First-principles data

Compound, Symmetry, Case, Functional, Remark, Result
monoclinic hafnium(IV) oxide, -, "Mg_Hf, spin-polarized, total moment 0 μB at charge state 0 and 1 μB at charge state -1", HISS, one charge is never the lowest (negative U); one vibration describes it poorly; from an extrapolated curve; such values missed their lab check, "HR factor, q = 0, starting at the q = -1 geometry 40"
alpha-quartz silicon(IV) oxide, -, "V_O-V_Si complex, spin state with total moment 0 μB for defect charge +2 and 1 μB for defect charge +1, metastable form of the defect at charge +2", r2SCAN, a lower electronic state was found; it has rearranged away from the named sites; one charge is never the lowest (negative U); an unsure charge correction; one vibration describes it poorly; less sure for a partly filled level; one charge would lose its carrier to a band; from an extrapolated curve; such values missed their lab check, "HR factor, q = +2, starting at the q = +1 geometry 63"
indium gallium zinc oxide, #10, "P_O, cations ordered, O site, first shell of 3 In + 1 Zn with mean distance 2.12 Å, m_tot = 0 μB at q = +7 and 1 μB at q = +6, metastable (not lowest-energy) state at q = +7", HISS, it has rearranged away from the named sites; one charge is never the lowest (negative U); an unsure charge correction; one vibration describes it poorly; such values missed their lab check, "HR factor, q = +7, starting at the q = +6 geometry 110; effective phonon energy ħΩ in charge state +7, along the +7/+6 configuration coordinate 12 meV; effective phonon energy ħΩ in charge state +6, along the +7/+6 configuration coordinate 16 meV"
beta-trisilicon tetranitride, -, "C_Si-Hᵢ complex, spin-polarized, total moment 0 μB at charge state -1 and 1 μB at charge state -2", DD-r2SCAN, it has rearranged away from the named sites; one charge is never the lowest (negative U); one vibration describes it poorly; such values missed their lab check, "HR factor, q = -1, starting at the q = -2 geometry 22; effective phonon energy ħΩ in charge state -1, along the -1/-2 configuration coordinate 90 meV; effective phonon energy ħΩ in charge state -2, along the -1/-2 configuration coordinate 48 meV; emission linewidth at 0 K for hole capture by the -2 charge state 0.53 eV"